Within transition-state theory on r2SCAN+rVV10, the etch step (*Si)2SiCl2 → the surface without it + SiCl2(g) (SiCl2 leaving; once the site has reacted with 1 HCl) on Si(100)(2×1)-H, one H atop each dimer atom (surface area of 1.18 nm² per cell) (remark: this method missed its lab check on barriers; a spin crossing wasn't calculated; its electronic state is in doubt; the products lie above the transition state; the saddle may be that of another motion) is found to have a log10 of the rate constant of crossing the barrier in s⁻¹ (25 °C) of -37.5, a log10 of the rate constant of crossing the barrier in s⁻¹ (250 °C) of -15.1 and a log10 of the rate constant of crossing the barrier in s⁻¹ (600 °C) of -3.1.
Within transition-state theory on RPBE//r2SCAN+rVV10, the reaction SiHCl* → Si* + HCl(g) (elimination from an adsorbed fragment; the group's Cl leaves with one of its own H atoms) bridging neighbouring atoms of two dimers in one row (Ge and Ge) on Ge-monolayer-covered Si(001)-(2×1), H-terminated except at the reaction site (A = 2.36 nm² per surface cell) (remark: not checked against measurements) is found to have a log10 of the rate constant of crossing the barrier in s⁻¹ (400 °C) of -3.3, a log10 of the rate constant of crossing the barrier in s⁻¹ (600 °C) of 0.7, a log10 of the rate constant of crossing the barrier in s⁻¹ (800 °C) of 3.2 and a log10 of the rate constant of crossing the barrier in s⁻¹ (1000 °C) of 4.9.
Within transition-state theory on HSE06-D3(BJ)//r2SCAN+rVV10, the reaction O-H* + (O)2ZrCl2* → (O)3ZrCl* + HCl (later ligand exchange; following O-H* + ZrCl4 → O-ZrCl3* + HCl and then O-H* + O-ZrCl3* → (O)2ZrCl2* + HCl; the grafted Zr is bonded to two O and one OH of the surface) on amorphous SiO2 with 4.1 OH/nm² (A = 1.45 nm² per surface cell) (remark: r2SCAN+rVV10 missed its lab check on barriers; one patch of a glass that a learned potential made; the products lie above the transition state) is found to have a log10 of the rate constant of crossing the barrier in s⁻¹ (100 °C) of 1.2, a log10 of the rate constant of crossing the barrier in s⁻¹ (200 °C) of 3.8, a log10 of the rate constant of crossing the barrier in s⁻¹ (300 °C) of 5.5 and a log10 of the rate constant of crossing the barrier in s⁻¹ (400 °C) of 6.7.
The reaction N-H* + N-SiH2Cl* → (N)2SiH2* + HCl (later ligand exchange; following N-H* + SiH2Cl2 → N-SiH2Cl* + HCl; the grafted Si is bonded to one NH of the surface) on β-Si3N4(0001) with mixed NH2 (6.0 per nm²) and NH (6.0 per nm²) termination (A = 1.50 nm² per surface cell) was studied in transition-state theory on r2SCAN+rVV10 (remark: this method missed its lab check on barriers; may be largely strain; the products lie above the transition state), where its log10 of the rate constant of crossing the barrier in s⁻¹ (100 °C) equals -12.0, its log10 of the rate constant of crossing the barrier in s⁻¹ (200 °C) equals -6.9, its log10 of the rate constant of crossing the barrier in s⁻¹ (300 °C) equals -3.7 and its log10 of the rate constant of crossing the barrier in s⁻¹ (400 °C) equals -1.4.